Q: What does DFT (r2SCAN) give for Zr₈S in P6₃/mcm?
A: The volume is 22.5 Å³/atom.